DFT results

* an As dangling bond (backed by three Ga) near the interface of HfO2 on GaAs(110), 1.1 Å into the GaAs from interface 2, the lower (110) face of GaAs against HfO2: TASK (remark: one site in one model; the same calculation in HSE06 failed its lab check on Si and SiC) Hubbard U of the defect level, U_eff, with q = 0 as the middle charge state 0.89 eV
* interstitial O near the interface of amorphous Al2O3 on amorphous InGaZn4O7, 5.4 Å into the amorphous Al2O3 from interface 2, bonded to 1 O at charge +2, bonded to 4 Al at charge -2: hybrid DFT (HSE06) (remark: one site in one model; the defect moves or rebonds away from this site; its depth differs with its charge; this method missed its lab check) Hubbard U of the defect level, U_eff, with q = 0 as the middle charge state 1.85 eV
* O at an interstitial site in amorphous In-Ga oxide (In:Ga = 3:1 at. ratio), at a site where it rests at charge 0 as a peroxide ion, with O bonded to In at 2.16 Å, In at 2.25 Å, In at 2.45 Å, and O bonded to Ga at 2.01 Å, In at 2.10 Å: DFT (r2SCAN) (remark: a learned potential made the glass; not checked against measurements, and a related check on crystals missed; a single hole may be bound too weakly; one site in one model; a lower form of another sort isn't counted) defect correlation energy U_eff -0.95 eV
* Si on C's site near the interface of SiO2 on the polar faces of 4H-SiC, 1.1 Å into the 4H-SiC from interface 1, the Si face, (0001), of 4H-SiC against SiO2, at a site bonded to 4 Si: DFT (r2SCAN) (remark: one site in one model; the same calculation in HSE06 missed its lab check) Hubbard U of the defect level, U_eff, with q = +1 as the middle charge state 0.59 eV
* near-interface H interstitial in SiO2/Si(111), Δz = 9.0 Å into Si from interface 2, 2 Si bonded in the +1 state, 1 Si in the -1 state: TASK (remark: one site in one model; the same calculation in HSE06 missed its lab check) Hubbard U of the defect level, U_eff, with q = 0 as the middle charge state -0.18 eV
* O_i in a-In-Ga-Zn-O (In:Ga:Zn = 3:1:1), at a site where it rests at charge 0 as a peroxide ion, with O bonded to In at 2.16 Å, In at 2.26 Å, In at 2.42 Å, and O bonded to In at 2.23 Å, In at 2.30 Å, In at 2.35 Å: DFT (r2SCAN) (remark: a learned potential made the glass; not checked against measurements, and a related check on crystals missed; a single hole may be bound too weakly; one site in one model) defect correlation energy U_eff -0.47 eV
* nitrogen vacancy (V_N) in the vicinity of the Si4O5N2/Si(001) interface, a-Si4O5N2 side, 1.7 Å from interface 1, site with 3 Si nearest neighbors: TASK (remark: one site in one model; a lower state of another sort isn't counted; not converged with the cell's size; the same calculation in HSE06 missed its lab check) Hubbard U of the defect level, U_eff, with q = 0 as the middle charge state -1.05 eV
* O at an interstitial site in amorphous Ga-Zn oxide (Ga:Zn = 1:5 at. ratio), site that forms a peroxide in charge state 0, with one O bonded to Zn at 1.93 and 1.95 Å and the other to Zn at 1.95 Å and Ga at 1.98 Å: DD-PBE0 (remark: a learned potential made the glass; not checked against measurements, and a related check on crystals missed; a single hole may be bound too weakly; one site in one model) defect correlation energy U_eff -1.29 eV
* near-interface oxygen vacancy at Al2O3/4H-SiC(0001), 5.4 Å deep in a-Al2O3 on Si-face 4H-SiC (0001), interface 1, 3 Al neighbours: TASK (remark: one site in one model; includes a wider rearrangement of the stack; a lower structure may be missing; the same calculation in HSE06 missed its lab check) Hubbard U of the defect level, U_eff, with q = +1 as the middle charge state -1.11 eV
* three-coordinated Si bonded to one Ge, one O and one Si near the interface of HfO2/SiO2 on Si0.5Ge0.5(001) biaxially strained to Si, 0.6 Å into Si0.5Ge0.5 from interface 1 (top (001) face of Si0.5Ge0.5, in contact with SiO2): hybrid DFT (HSE06) (remark: one site in one model; this method failed its lab check on Si and SiC) Hubbard U of the defect level, U_eff, with q = 0 as the middle charge state 0.84 eV
* N on O's site in amorphous In-Ga-Zn oxide (In:Ga:Zn = 2:1:1), at an O site originally bonded to In at 2.10 Å, In at 2.17 Å, In at 2.19 Å, In at 2.38 Å: DFT (r2SCAN) (remark: a learned potential made the glass; not checked against measurements, and a related check on crystals missed; a single hole may be bound too weakly; one site in one model; includes a lasting rearrangement of the glass) defect correlation energy U_eff 0.12 eV
* O_i in a-In-Ga-Zn-O (In:Ga:Zn = 3:2:1), peroxo species when q = 0, r(O–In) = 2.12, 2.18 Å and, for the partner atom, r(O′–In) = 2.19, 2.25 Å: DFT (r2SCAN) (remark: a learned potential made the glass; not checked against measurements, and a related check on crystals missed; a single hole may be bound too weakly; one site in one model; includes a lasting rearrangement of the glass) defect correlation energy U_eff -0.31 eV
* O-vacancy defect near the interface of an amorphous HfO2 film on amorphous InGaZnO4, a-InGaZnO4 side, 4.0 Å from interface 1, site with 3 Ga nearest neighbors: hybrid DFT (HSE06) (remark: one site in one model; includes a wider rearrangement of the stack; not converged with the cell's size; a lower structure may be missing; this method missed its lab check) Hubbard U of the defect level, U_eff, with q = +1 as the middle charge state -1.51 eV
* N_O defect in amorphous InGaZnO4 with a low mass density of 5.53 g cm⁻³, O site originally coordinated by four In atoms at 2.13, 2.16, 2.22 and 2.34 Å: DFT (r2SCAN) (remark: a learned potential made the glass; not checked against measurements, and a related check on crystals missed; a single hole may be bound too weakly; one site in one model) defect correlation energy U_eff 0.10 eV
* defect of charge +2 consisting of holes self-trapped as a peroxide in an amorphous oxide of indium, gallium and zinc in the atomic ratio 1:1:2, on atoms within a few Å of an O site at the VBM, initial O–Zn bond lengths 1.88, 1.90 and 1.91 Å: HSE06 (relaxed in HSE06) (remark: a learned potential made the glass; not checked against measurements, and a related check on crystals missed; one site in one model; includes a lasting rearrangement of the glass) defect correlation energy U_eff -0.05 eV
* interstitial O in amorphous In-Ga-Zn oxide (In:Ga:Zn = 5:1:3), at a site where it rests at charge 0 as a peroxide ion, with O bonded to Ga at 1.87 Å, In at 2.20 Å, and O bonded to Zn at 1.98 Å, Zn at 2.07 Å: DFT (r2SCAN) (remark: a learned potential made the glass; not checked against measurements, and a related check on crystals missed; a single hole may be bound too weakly; one site in one model) defect correlation energy U_eff 0.02 eV